{"formula": "tetragonal URh2Si2", "sg": "P4/nmm", "xc": "r²SCAN", "remark": "doubtful", "formation energy [eV per atom]": -0.90}